{"formula": "Si0.5Ge0.5(100)-(2×1), with one H on each dimer atom", "case": "B atom (bonded to 4 H, and to Si of the surface) of intact adsorbed BH3, coverage 0.82 per nm²", "xc": "PBEsol ΔSCF on r2SCAN+rVV10 geometries", "remark": "not checked against measurements; one random arrangement of the alloy", "ΔBE(B 1s) vs. gas-phase BH3 (reference B bonded to 3 H) [eV]": -5.06}
{"formula": "amorphous indium-zinc oxide (5:1 In:Zn)", "case": "In atom (with a share of the trapped electrons; neighbours O at 2.14, 2.25, 2.26 and 2.27 Å; nearest metal In at 3.03 Å; 3.35 Å from the defect) at interstitial H (charge -1; as a hydroxyl; nearest metals Zn at 2.5 Å, In at 2.6 Å, In at 2.6 Å, In at 2.7 Å and In at 3.1 Å)", "xc": "HSE06 ΔSCF on r2SCAN geometries", "remark": "not checked against measurements; a learned potential made the glass; it may ionize in a larger cell; metals trap two of the electrons, and in HSE06 such forms are almost never as stable as charge +1; includes a lasting rearrangement of the glass; without the cell's charged background, about 0.2 eV higher per unit of positive charge", "In 3d core-level binding energy shift relative to the In average in the defect-free film [eV]": -0.59}
{"formula": "PtF2 adsorbed on Pt(111)", "xc": "detailed balance with unit sticking on r2SCAN+rVV10//rev-vdW-DF2", "remark": "the same calculation in rev-vdW-DF2 missed its lab check on binding energies", "log10 k_des(200 °C) in s⁻¹": -16.2, "log10 k_des(300 °C) in s⁻¹": -10.6, "log10 k_des(400 °C) in s⁻¹": -6.6}
{"formula": "cubic diamond (C)", "case": "pair made of substitutional nitrogen and substitutional sulfur, charge 0, spin 1/2, about Cs symmetry, nucleus: C with 3 C at 1.49 to 1.53 Å and 1 S at 1.77 Å, 1.77 Å from the atom with the most spin", "xc": "r2SCAN on HSE06 geometries", "remark": "this charge is never the stable one", "spin-up minus spin-down electron count in the atom's Voronoi cell [electrons]": 0.104}
{"formula": "amorphous indium-gallium oxide (2:1 In:Ga)", "case": "In atom (bonded to 5 O at 2.02 to 2.30 Å), pristine, quenched model 4", "xc": "DFT-r2SCAN", "remark": "such values missed their lab check, which had only other elements; a learned potential made the glass", "C_Q (e²qQ/h) of ¹¹⁵In [MHz]": -342, "EFG asymmetry parameter η": 0.59}
{"formula": "anatase-type TiO2 with 4 substitutional Sb and 1 vacancy, all on the Ti sublattice, per 12-formula-unit cell", "case": "stress-free P1 structure, lowest-energy arrangement identified, parent anatase axes, a ≤ b", "xc": "DFT-PBEsol", "remark": "not checked against measurements", "cell parameter a [Å]": 3.850, "unit-cell edge length b [Å]": 3.867, "unit-cell edge length c [Å]": 9.665, "volume per f.u. [Å³]": 35.97, "maximum lattice angle deviation from 90° [deg]": 0.4}
{"formula": "Al(C2H5)Cl(ads) → Al(C2H5)(ads) + Cl(ads) on Al/Cu-terminated η2-CuAl(001) in the b < c < a axis setting", "xc": "harmonic transition-state theory on optB88-vdW//rev-vdW-DF2", "remark": "the same calculation in rev-vdW-DF2 missed its lab check on barriers", "log10 of the forward rate constant in s⁻¹ at 200 °C": 6.9, "log10 of the forward rate constant in s⁻¹ at 300 °C": 7.9, "log10 of the forward rate constant in s⁻¹ at 400 °C": 8.6, "log10(k_rev/s⁻¹) at 300 °C, per site at unit coverages": 8.0}
{"formula": "amorphous 1:4:1 indium-gallium-zinc oxide", "case": "O atom (bonded to 3 Ga at 1.84 to 1.98 Å), pristine, quenched model 3", "xc": "DFT-r2SCAN", "remark": "such values missed their lab check; a learned potential made the glass", "C_Q(¹⁷O) [MHz]": 5.23, "EFG asymmetry parameter η": 0.61}